Simulation summary

At the PBE0-D3(BJ) on r2SCAN+rVV10 geometries level, the reaction S-S + H2O → S-OH + H-S of one molecule with one S-S bond in GeS₂ glass (mean value for 3 representative bonds) (remark: the same calculation in r2SCAN+rVV10 missed its lab check on reaction energies; a learned potential made the glass; many such bonds gave no path) shows an E(product) − E(empty glass) − E(free molecule) of 0.74 eV.

At the r2SCAN+rVV10 level, the etch reaction SnF4(s) + 4 C2H6(g) → Sn(C2H5)4(g) + 4 HF(g) of bulk SnF4 (I4/mmm) shows a total reaction energy per atom removed of 5.62 eV.

According to r2SCAN+rVV10, a rearranged form of amorphous HfO2 with F, after replacing 1.7 O per nm² by 2 F each (1.20 nm² cell) (remark: a rebuilt layer, which a real surface needn't reach; one patch of a glass that a learned potential made) has an average Bader charge on added F atoms coordinated to 2 Hf of -0.77 e and a mean F-Hf bond length for added F bonded to 2 Hf of 2.123 Å.

At the TASK level, substitutional carbon (C_O) near the interface in an amorphous HfO₂-on-InGaZnO₄ stack, both layers amorphous (6.1 Å into the a-InGaZnO₄ from interface 1) (remark: one site in one model; shallow levels aren't counted; includes a wider rearrangement of the stack) shows a stable charge state at the a-InGaZnO₄ VBM of 6 e and a stable charge state with the Fermi level at the conduction band minimum of a-InGaZnO₄ of 4 e.